We ran transition-state theory on HSE06-D3(BJ)//r2SCAN+rVV10 (no better than guessing on published processes) on the initial uptake of (cyclopentadienyl)trimethoxohafnium with no inhibitor on Si(100)-(2×1), with one H on each dimer atom versus amorphous SiO2 with 4.1 OH per nm² (precursor at 10 Pa) (remark: r2SCAN+rVV10 missed its lab check on sticking probabilities; first steps on ideal surfaces, not a film's selectivity; one patch of a glass that a learned potential made; the limits are for a further step that takes 1 s or no time; the slab has a lower form; this approach missed its lab check on selectivity) and found that its lower limit of log10 of the uptake rate on H-terminated Si over that on SiO2 (150 °C) is -13.5, its lower limit of log10 of the uptake rate on H-terminated Si over that on SiO2 (250 °C) is -12.5, its lower limit of log10 of the uptake rate on H-terminated Si over that on SiO2 (350 °C) is -11.3, its upper limit of log10 of the uptake rate on H-terminated Si over that on SiO2 (150 °C) is -9.2, its upper limit of log10 of the uptake rate on H-terminated Si over that on SiO2 (250 °C) is -9.0 and its upper limit of log10 of the uptake rate on H-terminated Si over that on SiO2 (350 °C) is -8.4.